With r2SCAN, we obtain for HfO2 (P21/c) (baddeleyite structure, axes a < b < c, β = 100°, in shear on (110) along [00-1], other stresses relaxed) a shear modulus G at small strain of 93 GPa.
With PBEsol, we obtain for chlorine atom replacing ruthenium at the Σ3 [1-10](112) symmetric tilt grain boundary in RuAl of CsCl type (area per solute atom of 0.87 nm²) (remark: not checked against measurements) a Rice-Wang change in work of separation per solute atom, solute at its most stable site on either fracture surface (negative if embrittling) of -4.61 eV.
With HSE06 on r2SCAN geometries, we obtain for an In atom (neighbours O at 2.10, 2.14, 2.14, 2.19, 2.24 and 2.47 Å; nearest metal Zn at 3.01 Å; 4.21 Å from the defect) at an O vacancy (charge +1; the missing O was bonded to 1 In, 1 Ga and 1 Zn; nearest metals In at 1.9 Å, Zn at 2.3 Å, Ga at 2.6 Å, In at 3.0 Å and In at 3.2 Å) in amorphous In-Ga-Zn-O (In:Ga:Zn = 2:3:1) (remark: a learned potential made the glass; this form is never the stable one in HSE06) a s-projected atomic spin population (PAW sphere) of 0.003 electrons, a p-projected spin density integrated over the atomic PAW sphere of 0.000 electrons and a d-orbital spin population in the atom's PAW sphere of 0.000 electrons.
Calculations on interstitial silicon within the layer of free-standing single-layer 2H-WS2 with dielectric-dependent range-separated hybrid r2SCAN (remark: the same atoms are lower as another defect; such values missed their lab check) yield a (+/0) level relative to the valence band maximum of 0.74 eV, a (+/0) level's depth below the conduction band minimum of 2.19 eV, an ε(+1/0) vs. vacuum of -5.69 eV, a (0/-) level relative to the valence band maximum of 2.56 eV, a (0/-) level's depth below the conduction band minimum of 0.37 eV and an ε(0/-1) vs. vacuum of -3.87 eV.
With transition-state theory on r2SCAN+rVV10, we obtain for the reaction Ru(EtCp)2 → C14H17Ru* + H* (by C-H scission; Ru(EtCp)2 = bis(ethylcyclopentadienyl)ruthenium) at a full inhibitor layer of 2,2,6,6-tetramethyl-3,5-heptanedione (enol) (bound by Hthd → C11H19O2* + ½ H2; 1.3 per nm²), less one molecule per cell, on clean (111) facet of Cu (1.48 nm² surface unit cell, gas-phase pressure of 10 Pa) (remark: not checked against measurements; an unconfirmed saddle; no path to this product was searched; the inhibitors move aside, over an unknown barrier; with estimated vibrations) a log10 kr (reverse reaction, kr in s⁻¹) at 250 °C of 0.5.
Calculations on the dissociative attachment process e + RhClBr2 → Br⁻ + RhClBr in the gas phase with r2SCAN-D4//ωB97X-D3(BJ) (remark: not checked against measurements; a ground state's spin is unsure) yield a thermodynamic threshold energy at 0 K of -1.37 eV.
Calculations on gaseous Sb(OH)3 (name: trihydroxoantimony) with binary-encounter-Bethe (BEB) theory on Hartree-Fock orbitals with an ωB97M-V threshold (remark: not checked against measurements) yield a total electron-impact ionization cross section at 12 eV of 0.188 Å², a total electron-impact ionization cross section at 15 eV of 0.752 Å², a total electron-impact ionization cross section at 20 eV of 2.44 Å², a total electron-impact ionization cross section at 30 eV of 5.24 Å², a total electron-impact ionization cross section at 50 eV of 7.80 Å² and a total electron-impact ionization cross section at 70 eV of 8.61 Å².
Calculations on splitting of chemisorbed COOH into adsorbed CO2 and a hydrogen adatom on Si-terminated Mo3Si(110) with harmonic transition-state theory on rev-vdW-DF2 (remark: this method missed its lab check on barriers) yield a log10(kf/s⁻¹) at 200 °C of 4.6, a log10(kf/s⁻¹) at 300 °C of 6.0, a log10(kf/s⁻¹) at 400 °C of 7.0 and a log10 kb (s⁻¹ per site, unit coverages) at 300 °C of 6.1.
Calculations on the 13 non-hydroxyl O atoms (those within 4 Å of the defect) at interstitial H (charge -1; as a hydroxyl; nearest metals Ga at 2.3 Å, Ga at 2.4 Å, In at 2.6 Å, Ga at 2.8 Å and Ga at 3.0 Å) in amorphous In-Ga oxide (In:Ga = 1:5) with r2SCAN (remark: not checked against measurements; a learned potential made the glass; metals trap two of the electrons, and in HSE06 such forms are almost never as stable as charge +1; without the cell's charged background, about 0.2 eV higher per unit of positive charge) yield an average initial-state O 1s core-level binding energy shift relative to the same atoms in the defect-free structure of -0.30 eV.
With PBE0-D3(BJ)//ωB97X-D3(BJ), we obtain for the gas-phase dissociative ionization e⁻ + SiMe3(StBu) → SiMe3 + StBu⁺ (rearranged) + 2 e⁻ (remark: not checked against measurements) a thermodynamic threshold energy at 0 K of 10.02 eV.
With PBEsol ΔSCF on r2SCAN+rVV10 geometries, we obtain for a surface O atom (bonded to 3 In, and to Si of the adsorbate; 0.2 Å above the adsorbate-free surface's top heavy atom) beside reacted SiMe3Cl (split into C3H9Si (on O) and Cl (on In)) on bare bixbyite In2O3(111) (coverage 0.56 per nm²) (remark: its lab check passed, but had no case like this; other products may be lower) an O 1s binding energy (referenced to the vacuum level of the adsorbate-free surface, calibrated to one measured line) of 535.99 eV and an O 1s binding energy shift relative to the substrate peak of 0.89 eV.
With optB88-vdW//rev-vdW-DF2, we obtain for splitting of chemisorbed CH2NH2 into adsorbed CH2NH and a hydrogen adatom on Si-terminated CoSi2(111) (remark: not checked against measurements) a reaction energy relative to isolated adsorbed species, without coadsorbate interactions of -0.36 eV.
With TASK on r2SCAN+rVV10 geometries, we obtain for a polar o-phase (Pca21) Hf0.5Zr0.5O2 (111) layer between two grounded Mo (111) contacts (sharp-interface monodomain model, 6 cation planes, ordered alloy supercell, Mo (bcc, Im-3m) strained to the film's in-plane cell, cubic fluorite reference for P) (remark: the same calculation in HSE06 missed its lab check; the electrode is strained by up to 7.2%) an n-type Schottky barrier with polarisation pointing away from the interface of 1.12 eV, an electron Schottky barrier height with polarization pointing toward the interface of 1.49 eV, a Φp (P pointing away from the interface) of 4.22 eV and a hole Schottky barrier height with polarization pointing toward the interface of 3.85 eV.
Calculations on NF3 on the Si(100)-(2×1):H surface, one H on every dimer atom (molecular adsorption, coverage 0.85 nm⁻²) with HSE06-D3//r2SCAN+rVV10 (remark: not checked against measurements; at best metastable, as a reacted form is lower in r2SCAN+rVV10) yield a ΔE_ads (negative means binding) of -0.11 eV.
With r2SCAN on HSE06 geometries, we obtain for a V_C-Al_Si pair in 4H-carborundum (4H polytype, charge -2, spin 1/2, on the hexagonal site of Si and the quasi-cubic site of C, about Cs symmetry, nucleus: Si with 3 C at 1.90 to 1.94 Å, with the most spin, mean of 2 alike) (remark: the isotropic part lacks core polarization) an isotropic ²⁹Si hyperfine parameter A_iso of -358 MHz and an anisotropic ²⁹Si hyperfine constant b (A∥ = a + 2b) of -30.3 MHz.
Calculations on Sb on N's site in wurtzite GaN (P63mc) (charge +2, spin 1, about C1 symmetry, nucleus: Ga with 3 N at 1.91 to 1.92 Å and 1 Sb at 2.44 Å, 2.44 Å from the atom with the most spin) with DD-PBE0 on HSE06 geometries (remark: the ground state is unsure) yield a ⁶⁹Ga quadrupole coupling constant of 26.2 MHz and a net unpaired spin inside the atomic Voronoi polyhedron of 0.021 electrons.
Calculations on (diisopropylamino)silane adsorbed on a full inhibitor layer of butanethiol (bound by BuSH → C4H9S* + ½ H2; 5.9 per nm²) on clean (110) facet of Mo (1.54 nm² surface unit cell, gas-phase pressure of 10 Pa) with transition-state theory on optB88-vdW//r2SCAN+rVV10 (remark: not checked against measurements; with estimated vibrations) yield a base-10 logarithm of the equilibrium fractional coverage of the intact adsorbate at 250 °C, without reactions of -9.0.
With LAK, we obtain for RhPb2 (I4/mcm) (r2SCAN structure) a mean Fermi velocity vF of 6.59 ×10⁵ m/s.
Calculations on gaseous CoCl(CO)⁺ (cation of: carbonylchlorocobalt) with ωB97M-V//ωB97X-D3(BJ) yield a ground-state 2S + 1 value of 4.
Calculations on an ordered monolayer of the sulfonic acid C6H6O3S (R-SO3H → RSO3* + ½ H2, R = phenyl) on clean W(110) single-crystal surface (packing density 4.04 molecules/nm², 2 per supercell) with rev-vdW-DF2 yield a number of adsorbate–surface bonds averaged over the molecules of 3 per molecule and a mean bond length between adsorbate O and surface W of 2.25 angstrom.
Calculations on a Ga atom (bonded to 4 O; 3.82 Å from the defect) at interstitial H (charge +1; as a hydroxyl; nearest metals Ga at 2.3 Å, Zn at 2.5 Å, Ga at 2.5 Å, Ga at 2.5 Å and Zn at 2.8 Å) in amorphous In-Ga-Zn oxide (In:Ga:Zn = 1:4:1) with r2SCAN (remark: such values missed their lab check; a learned potential made the glass) yield a NQCC C_Q for Ga-71 of 13.4 MHz and a quadrupolar asymmetry parameter ηQ of 0.20.
With HSE06, we obtain for oxygen vacancy near the a-HfO2/a-In3GaZn2O8 interface (within a-HfO2, 4.3 Å beyond interface 2, first shell of 3 Hf) (remark: one site in one model; one charge is only metastable; a lower structure may be missing; this method missed its lab check) an Et − Ev (+2/0), a-In3GaZn2O8 of 4.38 eV, an E_CBM(a-In3GaZn2O8) − ε(+2/0) of -2.12 eV, an Et − Ev (+2/0), a-HfO2 of 4.30 eV and an E_CBM(a-HfO2) − ε(+2/0) of 1.25 eV.
Calculations on the reaction butanal → C4H7O* + H* (as an enolate) on native oxide of molybdenum, modeled as amorphous MoO3 with 4.1 OH per nm² (in-plane cell area 1.46 nm²) with r2SCAN+rVV10 (remark: one patch of a glass that a learned potential made) yield a dTS(H–O) of the bond formed in the reaction of 1.43 angstrom, a dTS(O–Mo) of the bond formed in the reaction of 1.99 angstrom, a dTS(C–H) of the bond cleaved in the reaction of 1.33 angstrom and a lower bound for the imaginary normal-mode frequency of the first-order saddle point of 1001 cm^-1.
With LDA on r2SCAN+rVV10 geometries, we obtain for a 180° domain wall of (010) orientation in Hf0.5Zr0.5O2 in its polar orthorhombic Pca2_1 structure (with the tetragonal pattern kept and the polar layers shifted by half a cell, cations ordered in planes that alternate along c, at -3% biaxial strain across the polar axis) (remark: not checked against measurements) a domain wall energy per unit area of 367.6 mJ/m² and a barrier for rigid one-step wall motion, O staying in its cation tetrahedron of 23.7 mJ/m².